Q: What does BEEF-vdW on rev-vdW-DF2 geometries give for an ordered monolayer of the phosphonic acid C11H25O4P (R-PO(OH)2 → RPO3H* + H*, R = 11-hydroxyundecyl, H* on a surface anion) on (001) face of bare monoclinic WO3 (Γ = 1.84 molecules nm⁻², 1/cell) (remark: this kind of calculation missed its lab check; such changes were mostly too negative; protons moved, so the layer isn't quite the equation's product)?
A: The work function shift relative to the uncoated surface, from the vacuum potential step in the absence of band bending is -0.71 eV.

Q: What does r²SCAN+rVV10 give for a shorted capacitor of tetragonal (P4mm) BaTiO3 (001) between VO2-ended SrVO3(001) electrodes (17 cation planes thick, ending in BaO, cubic perovskite SrVO3 strained to fit the film, abrupt single-domain model, at the interface that the polarization points away from) (remark: not checked against measurements)?
A: The interlayer spacing between the last cation layer of the film and the first electrode layer is 2.01 angstrom, the vertical buckling in the electrode's terminating layer at the interface is 0.06 angstrom, the area-normalized Bader charge of the adjacent half-electrode is -0.59 e/nm², the average Bader charge per O atom in the film's outermost O layer is -1.23 e and the height of the film's outermost O atom relative to its last cation plane is 0.11 angstrom.